First-principles data

* Sn-doped Σ7 (321)[-111] symmetric tilt grain boundary in bcc Mo, 0.93 nm² per solute atom: RPBE (remark: only its sign in r2SCAN was checked against measurements) Rice-Wang change in cleavage work per impurity atom (negative when embrittling), impurity at its minimum-energy site on either cleaved surface -1.74 eV
* In at the Cu Σ11 (113) symmetric tilt GB with [1-10] tilt axis (fcc), 0.85 nm² per solute atom: RPBE (remark: only its sign in r2SCAN was checked against measurements) Rice-Wang change in cleavage work per impurity atom (negative when embrittling), impurity at its minimum-energy site on either cleaved surface -0.76 eV
* S at the Σ7 (321)[-111] symmetric tilt grain boundary in fcc Ir, one solute atom per 0.83 nm²: DFT-r2SCAN (remark: only its sign was checked against measurements) Rice-Wang strengthening energy per solute atom (positive = strengthening, negative = embrittling), solute left at its as-cleaved site -1.97 eV, segregation-induced change in ideal work of fracture per unit area, solute staying at its as-cleaved site -0.38 J/m^2
* Zn at the (11-21)[1-100] symmetric tilt grain boundary in hcp Ru, one solute atom per 0.84 nm²: DFT-r2SCAN (remark: only its sign was checked against measurements; the host has moments that may be an artifact) Rice-Wang strengthening energy per solute atom (positive = strengthening, negative = embrittling), solute left at its as-cleaved site -1.23 eV, segregation-induced change in ideal work of fracture per unit area, solute staying at its as-cleaved site -0.24 J/m^2